Calculated properties

## Pd2HfIn (Fm-3m), (110) surface
r²SCAN results
surface energy: 1.47 J m-2

## Ge2TeS2 (10-1) (Cc, monoclinic)
r2SCAN+rVV10 results
remark: may be polar
surface energy: 0.17 J m-2

## TaLaNaKO5 (111) (P4/nmm, tetragonal)
r²SCAN results
surface energy: 0.72 J m-2

## Rh3Nd3Si (011) (Cmcm, orthorhombic)
r²SCAN results
surface energy: 1.20 J m-2